Computed values

We ran BEEF-vdW on rev-vdW-DF2 geometries on an ordered monolayer of the phosphonic acid C12H27O3P (R-PO(OH)2 → RPO3H* + ½ H2, R = dodecyl) on bare Co(0001) surface (remark: this kind of calculation missed its lab check) and found that its most stable coverage by energy per molecule (among 3.17, 3.81 and 4.76) is 3.17 molecules/nm².

When an ordered monolayer of the phosphonic acid C2H7O3P (R-PO(OH)2 → RPO3H* + H*, R = ethyl, H* on a surface anion) on bare Cu2O(111) is calculated with BEEF-vdW on rev-vdW-DF2 geometries (remark: this kind of calculation missed its lab check; a non-stoichiometric surface may be more stable; at one density or more, not every molecule is bonded to the surface; at one density or more, protons moved, so the layer isn't quite the equation's product; at one density or more, includes a rearrangement of the surface), the most favorable packing density by energy per molecule (3.23 or 4.84) is 3.23 molecules/nm².

When an ordered monolayer of the phosphonic acid C11H25O3P (R-PO(OH)2 → RPO3H* + ½ H2, R = undecyl) on bare Cu(100) surface is calculated with BEEF-vdW on rev-vdW-DF2 geometries (remark: this kind of calculation missed its lab check; at one density or more, a proton has passed between the heads, so the equation gives their average form), the most stable coverage by energy per molecule (among 3.94, 4.51 and 5.26) is 4.51 molecules/nm².

We ran rev-vdW-DF2 on an ordered monolayer of the carboxylic acid C9H18O2 (R-COOH → RCOO* + H*, R = octyl, H* on a surface anion) on bare α-Al2O3(0001) (remark: this kind of calculation missed its lab check) and found that its most stable coverage by energy per molecule (among 2.56, 3.41 and 5.11) is 3.41 molecules/nm².

We ran rev-vdW-DF2 on an ordered monolayer of the phosphonic acid C8H19O3P (R-PO(OH)2 → RPO3H* + ½ H2, R = octyl) on bare W(110) surface (remark: this kind of calculation missed its lab check) and found that its most stable coverage by energy per molecule (among 3.54, 4.04 and 4.72) is 4.72 molecules/nm².

We ran BEEF-vdW on rev-vdW-DF2 geometries on an ordered monolayer of the thiol C12H26S (R-SH → RS* + H*, R = dodecyl, H* on a surface anion) on bare (-111)-oriented monoclinic HfO2 surface (remark: this kind of calculation missed its lab check; at one density or more, protons moved, so the layer isn't quite the equation's product) and found that its most favorable packing density by energy per molecule (2.29 or 4.58) is 2.29 molecules/nm².

When an ordered monolayer of the carboxylic acid C13H10O2 (R-COOH → RCOO* + H*, R = biphenyl-4-yl, H* on a surface anion) on bare monoclinic WO3(001) is calculated with optB88-vdW on rev-vdW-DF2 geometries (remark: this kind of calculation missed its lab check; at one density or more, protons moved, so the layer isn't quite the equation's product), the most favorable packing density by energy per molecule (1.84 or 3.69) is 3.69 molecules/nm².

When an ordered monolayer of the alkyne C10H18 (R-C≡CH → RCC* + ½ H2, R = octyl) on bare Au(111) surface is calculated with r²SCAN+rVV10 on rev-vdW-DF2 geometries (remark: this kind of calculation missed its lab check; without the herringbone reconstruction), the most stable coverage by energy per molecule (among 3.92, 4.58 and 5.49) is 3.92 molecules/nm².

We ran rev-vdW-DF2 on an ordered monolayer of the phosphonic acid C12H11O3P (R-PO(OH)2 → RPO3H* + ½ H2, R = biphenyl-4-yl) on bare Mo(110) (remark: this kind of calculation missed its lab check) and found that its most stable coverage by energy per molecule (among 3.58, 4.09 and 4.77) is 4.77 molecules/nm².

We ran r²SCAN+rVV10 on rev-vdW-DF2 geometries on an ordered monolayer of the thiol C11H24OS (R-SH → RS* + ½ H2, R = 11-hydroxyundecyl) on bare Ru(0001) surface (remark: this kind of calculation missed its lab check) and found that its most stable coverage by energy per molecule (among 3.97, 4.54 and 5.29) is 3.97 molecules/nm².

We ran r²SCAN+rVV10 on rev-vdW-DF2 geometries on an ordered monolayer of the thiol C11H24S (R-SH → RS* + H*, R = undecyl, H* on a surface anion) on bare anatase TiO2(101) (remark: this kind of calculation missed its lab check; at one density or more, protons moved, so the layer isn't quite the equation's product) and found that its most stable coverage by energy per molecule (among 2.58, 3.45 and 5.17) is 2.58 molecules/nm².

When an ordered monolayer of the phosphonic acid C12H27O3P (R-PO(OH)2 → RPO3H* + H*, R = dodecyl, H* on a surface anion) on bare (-111)-oriented monoclinic ZrO2 surface is calculated with optB88-vdW on rev-vdW-DF2 geometries (remark: this kind of calculation missed its lab check; at one density or more, a proton has passed between the heads, so the equation gives their average form; at one density or more, protons moved, so the layer isn't quite the equation's product), the most favorable packing density by energy per molecule (2.25 or 4.51) is 2.25 molecules/nm².

We ran BEEF-vdW on rev-vdW-DF2 geometries on an ordered monolayer of the aminosilane C22H49NSi (O-H* + R-SiMe2(NMe2) → O-SiMe2R* + HNMe2, R = octadecyl) on α-quartz SiO2(0001) with 9.7 geminal silanols per nm² (remark: this kind of calculation missed its lab check) and found that its most stable coverage by energy per molecule (among 1.95, 2.44 and 3.25) is 1.95 molecules/nm².

We ran BEEF-vdW on rev-vdW-DF2 geometries on an ordered monolayer of the thiol C11H24S (R-SH → RS* + ½ H2, R = undecyl) on pristine (100) face of TiN (remark: this kind of calculation missed its lab check) and found that its most stable coverage by energy per molecule (among 3.2, 3.74 and 4.48) is 3.20 molecules/nm².

We ran rev-vdW-DF2 on an ordered monolayer of the phosphonic acid C18H39O3P (R-PO(OH)2 → RPO3H* + H*, R = octadecyl, H* on a surface anion) on bare wurtzite ZnO(10-10) (remark: this kind of calculation missed its lab check; at one density or more, a proton has passed between the heads, so the equation gives their average form; at one density or more, protons moved, so the layer isn't quite the equation's product) and found that its most stable coverage by energy per molecule (among 2.39, 2.98 and 3.98) is 2.39 molecules/nm².